First-principles data

formula & case & theory & remark & zinc 2p3/2 ionisation energy referred to the adsorbate-free surface's vacuum level after calibration against a single measured line [eV] \\
\hline
bare amorphous InGaZnO4 substrate & surface Zn atom (bonded to 2 O, and to C of the adsorbate; 2.9 Å below the adsorbate-free surface's top heavy atom) beside intact adsorbed hexafluorobutadiene, adsorbed at an areal density of 0.86/nm² & PBEsol ΔSCF on r2SCAN+rVV10 geometries & its lab check passed, but had no case like this; one small patch, and a learned potential made the glass; its calibration, in a metal, may not carry over; a bond of the surface opens & 1027.44 \\